First-principles data

Calculations on YCu$_5$Te (P4/mmm) with PET-OMat-S (machine-learned potential) yield a volume of 17.8 Å³/atom.
With DFT-r2SCAN, we obtain for MoPt$_3$ (I4/mmm) a volume of 15.2 Å³/atom.